First-principles data

Compound & Symmetry & Case & Theory & Remark & Electron band mass [mₑ] & measured \\
\hline
ordered PbS0.4Se0.2Te0.4 & I4mm & +2% (110) biaxial strain & AK13 & - & 0.47 & - \\
Ca4H6BrCl & C2/m & +3% uniaxial strain along [010], other dimensions held & AM05 & doubtful & 0.70 & - \\
C4H6N6S3 & C2/c & - & DFT (LDA) & doubtful & 4.50 & - \\
C16H6Cl2N4 & P2_1/c & under 1.5 GPa pressure & r2SCAN+D4 & - & 2.02 & - \\
C2H8Cl2N4Te2Zn & P-1 & - & DFT-PBEsol & doubtful & 1.63 & - \\
Kr & Fm-3m & +3% biaxial strain in the (111) plane & r2SCAN+D3(BJ) & - & 0.48 & unstrained Kr (solid, Fm-3m): electron mass 0.5 m_e (from Wannier series of methyl iodide impurity, impurity absorption spectra) \\
Ge5H10N2Te2 & C2/c & under 6 GPa pressure & r2SCAN+rVV10+SOC & - & 0.67 & - \\
CCl3F3Ge & C2/m & same cell size and shape as CCl3F3Si & rVV10 & doubtful & 2.19 & - \\
ordered AlP0.625As0.375 & Pm & - & DFT-PBEsol & doubtful & 0.31 & - \\
C14H14I2N2OZn & P-1 & - & r2SCAN+D3(BJ) & doubtful & 6.30 & - \\
CdPb4S4Se & R3m & on the lattice of MgPb4S4Se & DFT-PBEsol & doubtful & 0.22 & - \\
ordered Mg0.8Zn0.2S0.2Se0.8 & P1 & - & BLYP & - & 0.20 & - \\
C2H8N2 & P2_1/c & - & HSE06+D3 & - & 0.65 & - \\
ScAgCr2O8 & I-4m2 & at 4 GPa & DFT (r2SCAN) & - & 1.37 & - \\
Te2SeSO8 & Cm & [010] axis strained uniaxially by +1% & GLLB-SC & - & 0.61 & - \\
KRbCd2Ir2Cl12 & C2 & - & DFT (LDA) & doubtful & 5.66 & - \\
PbMgS2 & Pmmn & - & TASK & - & 0.45 & - \\
SnSe & I4/m & +1.6% (001) biaxial strain & DFT (r2SCAN) & - & 0.52 & - \\
GaSbSe & Cm & under 4 GPa pressure & rev-vdW-DF2 & - & 0.48 & - \\
α-Hg2MoO4 & C2/c & - & DFT-PBEsol & - & 0.58 & - \\
PbH3BrClF & Pnma & same cell size and shape as SnH3BrClF & rVV10 & - & 1.45 & - \\
Mg2C3 & Pnnm & under 3 GPa pressure & DFT-PBEsol & - & 0.45 & - \\
Ag2LaSbTe3S & Pm & same cell size and shape as Na2LaSbTe3S & DFT (r2SCAN) & - & 0.31 & - \\
CH3Cl & P2_1/c & - & SOGGA11 & - & 2.02 & - \\
CsRb2Ag3As2 & R-3m & - & hybrid DFT (HSE06) & - & 0.35 & - \\
C9H3Br2NO2S & C2/c & - & HSE12 & - & 5.78 & - \\
ZnSn3O4 & P4mm & - & N12 & - & 0.45 & - \\
ScB4Sb5 & I-4 & - & mBJ & - & 0.88 & - \\
C2N2Se3 & Pnma & - & rVV10 & - & 0.70 & - \\
Be8CoIrAl2 & P-4m2 & - & DFT (r2SCAN) & doubtful & 0.37 & - \\
Sr2SnI6 & R-3m & - & DFT (LDA) & - & 0.40 & - \\
MnAlBSnO6 & R3 & - & DFT (r2SCAN) & - & 0.45 & - \\